First-principles data

InGaSSe, atomically thin sheet by BLYP (remark: doubtful) → E_vac − E_CBM 4.5 eV